Computed values

Compound & Space group & System & Theory & Result \\
\hline
PdSn & P63/mmc & (10-10) surface, 14.1 Å film & optB88-vdW & N(E) within ~0.2 eV of E_F 0.540 states/eV per atom \\
Nb6RhAu & Pm-3 & Cd substituting for Au, 1 in 4 & DFT (PBEsol) & N(E) within ~0.4 eV of E_F 0.979 states/eV per atom \\